Calculated properties

[HSE06 at r²SCAN's lattice] InGaZnO4 (space group P2/m), Si on Ga's site next to a vacancy of In, Ga and Zn ordered in rows, charge -2, C1 symmetry, local vibrational mode: the highest of 4, mainly a stretch of O-Si (remark: its lab check passed, but had no case like this): mode frequency (harmonic) = 925 cm⁻¹